Simulation summary

Compound  Space group  System  Method  Result
MoPO5  P4/n, no. 85  -  PBE  largest spin moment on one atom 0.393 μB
ordered Zn0.25Cd0.75S  P-43m, no. 215  -  Stillinger-Weber (force field)  energy of mixing from ZnS and CdS in the F-43m structure 16.88 meV/atom
Ti2CN  R-3m, no. 166  neutral missing nitrogen atom (V_{N}), 28-atom supercell, referenced to the pure elements  SevenNet-0 (machine-learned potential)  formation energy 2.60 eV
(100) Ge2Si surface  C2/m, no. 12  H-terminated 17.8 Å slab  PBE  calculated band gap 0.80 eV
ordered Sn0.5Si0.5C  P3m1, no. 156  -  PBEsol  lattice constant a 3.323 Å; lattice constant c 16.42 Å
CuAl7  C2/m, no. 12  -  PBE+D3  density of states within about 0.4 eV of the Fermi level 0.374 states/eV per atom
α-CsSO2F  Pnma  (010) surface, 6.3 Å film  PBEsol  mean distance to the nearest neighbour 1.863 Å; distance between the film's outermost nuclei 5.221 Å; shortest distance between two atoms 1.468 Å
rock-salt scandium monocarbide  -  neutral missing scandium atom (V_{Sc}), in the scandium-rich limit, using a cell of 54 atoms  PET-OMAD-S (machine-learned potential)  formation energy 7.80 eV